Calculated properties

We ran a learned potential (on structures that it relaxed and DFT didn't) on Mn3Fe3Ga2 (Pmmm) (ion: Fe, by: vacancy, directions: 1) and found that its activation energy for iron migration by the vacancy mechanism along the most favourable path, from a machine-learned interatomic potential is 1.11 eV.
We ran r2SCAN meta-GGA on TbRh2Sn (I4/mmm) (remark: 4f levels left out) and found that its theoretical band gap is 0.00 eV.